Task: estimate the r2SCAN meta-GGA result for Cu2MgSiSe4 in I-42m (remark: signs depend on the cell's orientation).
Answer: piezoelectric strain coefficient (d14) -2.7 pC/N and piezoelectric strain coefficient (d36) -4.5 pC/N

Q: What does r2SCAN meta-GGA give for monoclinic Cu2In2SiS6 in Cc, No. 9 (remark: signs depend on the cell's orientation)?
A: The piezoelectric strain coefficient (d11) is -2.6 pC/N, the piezoelectric strain coefficient (d12) is -1.6 pC/N, the piezoelectric strain coefficient (d13) is 0.7 pC/N, the piezoelectric strain coefficient (d15) is 0.8 pC/N, the piezoelectric strain coefficient (d24) is 8.0 pC/N and the piezoelectric strain coefficient (d26) is -7.6 pC/N.

Task: estimate the r2SCAN meta-GGA result for monoclinic Sr2Al2SiO7 in P2_1, No. 4 (remark: signs depend on the cell's orientation).
Answer: piezoelectric strain coefficient (d34) -0.7 pC/N and piezoelectric strain coefficient (d36) 5.0 pC/N

Q: What does r2SCAN and HSE06 give for orthorhombic Sr2InTiS5 in Cmc2_1, No. 36 (remark: signs depend on the cell's orientation)?
A: The piezoelectric strain coefficient (d15) is 6.8 pC/N, the piezoelectric strain coefficient (d24) is 5.8 pC/N, the piezoelectric strain coefficient (d31) is -1.0 pC/N, the piezoelectric strain coefficient (d32) is 0.1 pC/N and the piezoelectric strain coefficient (d33) is 9.5 pC/N.

Q: What does r2SCAN meta-GGA give for hexagonal LiBeSb in P6_3mc, No. 186 (remark: signs depend on the cell's orientation)?
A: The piezoelectric strain coefficient (d15) is 0.3 pC/N, the piezoelectric strain coefficient (d31) is -2.6 pC/N and the piezoelectric strain coefficient (d33) is 6.7 pC/N.

Q: What does r2SCAN+U and HSE06 give for triclinic CoV5O12 in P1, No. 1 (remark: signs depend on the cell's orientation)?
A: The piezoelectric strain coefficient (d21) is -0.8 pC/N, the piezoelectric strain coefficient (d22) is 5.5 pC/N, the piezoelectric strain coefficient (d23) is -0.8 pC/N, the piezoelectric strain coefficient (d24) is -2.7 pC/N, the piezoelectric strain coefficient (d25) is 2.2 pC/N and the piezoelectric strain coefficient (d26) is 3.0 pC/N.

Q: What does r2SCAN meta-GGA give for 6H-ZnSe in P63mc (remark: signs depend on the cell's orientation)?
A: The piezoelectric strain coefficient (d15) is -0.6 pC/N, the piezoelectric strain coefficient (d31) is -0.2 pC/N and the piezoelectric strain coefficient (d33) is 0.2 pC/N.

Task: estimate the r2SCAN meta-GGA result for Sr6Nb2O11 in P1 (remark: signs depend on the cell's orientation).
Answer: piezoelectric strain coefficient (d21) 0.8 pC/N, piezoelectric strain coefficient (d22) -1.6 pC/N, piezoelectric strain coefficient (d23) 0.7 pC/N, piezoelectric strain coefficient (d24) 0.0 pC/N, piezoelectric strain coefficient (d25) -1.8 pC/N and piezoelectric strain coefficient (d26) -0.6 pC/N

Task: estimate the r2SCAN meta-GGA result for tetragonal AgGaGeS4 in I-4, No. 82 (remark: signs depend on the cell's orientation).
Answer: piezoelectric strain coefficient (d14) -5.7 pC/N, piezoelectric strain coefficient (d15) -4.5 pC/N, piezoelectric strain coefficient (d31) 0.1 pC/N and piezoelectric strain coefficient (d36) -8.6 pC/N

Task: estimate the r2SCAN meta-GGA result for monoclinic Nb2P4O15 in P2_1, No. 4 (remark: signs depend on the cell's orientation).
Answer: piezoelectric strain coefficient (d14) 0.4 pC/N, piezoelectric strain coefficient (d16) -0.2 pC/N, piezoelectric strain coefficient (d21) -0.2 pC/N, piezoelectric strain coefficient (d22) 1.6 pC/N, piezoelectric strain coefficient (d23) -0.1 pC/N and piezoelectric strain coefficient (d25) -0.2 pC/N

Q: What does r2SCAN+U and HSE06 give for monoclinic BaCuFeF7 in Cc, No. 9 (remark: signs depend on the cell's orientation)?
A: The piezoelectric strain coefficient (d31) is 2.3 pC/N, the piezoelectric strain coefficient (d32) is 3.6 pC/N, the piezoelectric strain coefficient (d33) is -7.9 pC/N and the piezoelectric strain coefficient (d35) is 2.6 pC/N.

Q: What does r2SCAN+rVV10 and r2SCAN give for tetragonal Cu2InAlTe4 in I-4, No. 82 (remark: signs depend on the cell's orientation)?
A: The piezoelectric strain coefficient (d14) is 0.2 pC/N, the piezoelectric strain coefficient (d15) is 0.3 pC/N, the piezoelectric strain coefficient (d31) is -0.2 pC/N and the piezoelectric strain coefficient (d36) is 1.5 pC/N.

Task: estimate the r2SCAN+rVV10 and r2SCAN result for tetragonal MgCdZn2Te4 in I-42m, No. 121 (remark: signs depend on the cell's orientation).
Answer: piezoelectric strain coefficient (d14) 2.3 pC/N and piezoelectric strain coefficient (d36) 0.7 pC/N

Q: What does r2SCAN+U and HSE06 give for monoclinic MgV4O8 in Pm, No. 6 (remark: signs depend on the cell's orientation)?
A: The piezoelectric strain coefficient (d31) is -3.6 pC/N, the piezoelectric strain coefficient (d32) is -4.7 pC/N, the piezoelectric strain coefficient (d33) is 7.0 pC/N and the piezoelectric strain coefficient (d35) is -0.6 pC/N.

Task: estimate the r2SCAN meta-GGA result for monoclinic Ga2SeS2 in Cc, No. 9 (remark: signs depend on the cell's orientation).
Answer: piezoelectric strain coefficient (d31) -1.2 pC/N, piezoelectric strain coefficient (d32) -4.6 pC/N, piezoelectric strain coefficient (d33) 3.1 pC/N and piezoelectric strain coefficient (d35) -1.8 pC/N

Q: What does r2SCAN+U and PBEsol+U give for triclinic La5Mo4O16 in P1, No. 1 (remark: signs depend on the cell's orientation)?
A: The piezoelectric strain coefficient (d11) is 1.2 pC/N, the piezoelectric strain coefficient (d12) is -0.2 pC/N, the piezoelectric strain coefficient (d13) is -0.9 pC/N, the piezoelectric strain coefficient (d14) is -0.2 pC/N, the piezoelectric strain coefficient (d15) is -4.4 pC/N and the piezoelectric strain coefficient (d16) is 0.8 pC/N.

Q: What does r2SCAN+rVV10 and r2SCAN give for trigonal Mg5TeSe4 in P3m1, No. 156 (remark: signs depend on the cell's orientation)?
A: The piezoelectric strain coefficient (d15) is 10.6 pC/N, the piezoelectric strain coefficient (d22) is -1.0 pC/N, the piezoelectric strain coefficient (d31) is 5.1 pC/N and the piezoelectric strain coefficient (d33) is -11.3 pC/N.

Q: What does r2SCAN meta-GGA give for triclinic Bi4MgO8 in P1, No. 1 (remark: signs depend on the cell's orientation)?
A: The piezoelectric strain coefficient (d21) is -11.6 pC/N, the piezoelectric strain coefficient (d22) is -0.4 pC/N, the piezoelectric strain coefficient (d23) is 6.1 pC/N, the piezoelectric strain coefficient (d24) is 2.0 pC/N, the piezoelectric strain coefficient (d25) is -86.9 pC/N and the piezoelectric strain coefficient (d26) is -57.8 pC/N.

Q: What does r2SCAN meta-GGA give for orthorhombic Cs2LiPO4 in Cmc2_1, No. 36 (remark: signs depend on the cell's orientation)?
A: The piezoelectric strain coefficient (d15) is 0.6 pC/N, the piezoelectric strain coefficient (d24) is 7.4 pC/N, the piezoelectric strain coefficient (d31) is -0.5 pC/N, the piezoelectric strain coefficient (d32) is -0.6 pC/N and the piezoelectric strain coefficient (d33) is -0.4 pC/N.

Task: estimate the r2SCAN+rVV10 and r2SCAN result for AuAsS in Pca21 (remark: signs depend on the cell's orientation).
Answer: piezoelectric strain coefficient (d15) -0.8 pC/N, piezoelectric strain coefficient (d24) 2.8 pC/N, piezoelectric strain coefficient (d31) -7.2 pC/N, piezoelectric strain coefficient (d32) 1.1 pC/N and piezoelectric strain coefficient (d33) 3.5 pC/N

Task: estimate the r2SCAN meta-GGA result for cubic Rb3BiO3 in P2_13, No. 198 (remark: signs depend on the cell's orientation).
Answer: piezoelectric strain coefficient (d14) 9.6 pC/N

Task: estimate the r2SCAN+rVV10 and r2SCAN result for triclinic SeS2 in P1, No. 1 (remark: signs depend on the cell's orientation).
Answer: piezoelectric strain coefficient (d11) -1.4 pC/N, piezoelectric strain coefficient (d12) 5.0 pC/N, piezoelectric strain coefficient (d13) -0.6 pC/N, piezoelectric strain coefficient (d14) -3.3 pC/N, piezoelectric strain coefficient (d15) -0.4 pC/N and piezoelectric strain coefficient (d16) 4.4 pC/N

Q: What does r2SCAN meta-GGA give for AuGeP in C2 (remark: signs depend on the cell's orientation)?
A: The piezoelectric strain coefficient (d14) is -0.5 pC/N, the piezoelectric strain coefficient (d16) is 3.5 pC/N, the piezoelectric strain coefficient (d21) is 0.1 pC/N, the piezoelectric strain coefficient (d22) is -0.8 pC/N, the piezoelectric strain coefficient (d23) is 0.9 pC/N and the piezoelectric strain coefficient (d25) is -1.0 pC/N.

Task: estimate the r2SCAN+rVV10 and r2SCAN result for orthorhombic BaAg2SiSe4 in I222, No. 23 (remark: signs depend on the cell's orientation).
Answer: piezoelectric strain coefficient (d14) -0.4 pC/N, piezoelectric strain coefficient (d25) 8.4 pC/N and piezoelectric strain coefficient (d36) 1.0 pC/N